Simulation summary

formula; symmetry; system; method; remark; lowest eigenvalue of the elastic dipole tensor in charge state 0 (positive for lattice expansion) [eV]; median of the three elastic dipole tensor eigenvalues for the defect with charge 0 (positive when the crystal tends to expand) [eV]; elastic dipole tensor, max. principal value (q = 0, > 0 for expansion) [eV]
beta-Ga2O3; C2/m; Ca on Ga's site next to Sn on Ga's site, in its lowest form at each charge; DD-r²SCAN; not checked against measurements; 19.9; 20.9; 25.8